Calculated properties

Cl-passivated Si(100)-2×1 (one Cl on every dimer atom) after Cl-to-F exchange at an areal density of 0.8 nm⁻², recoil ejection of F from the surface, F bonded to 1 surface Si atom and 0.44 Å lower than the highest atom, initial velocity along the outward normal, 1.18 nm² supercell, T = 0 K by r²SCAN molecular dynamics (remark: this method missed its lab check on differences between elements' cohesive energies) → recoil energy at the ejection threshold 6.74 eV, ratio of the recoil energy threshold to the removal energy with atoms held fixed 1.17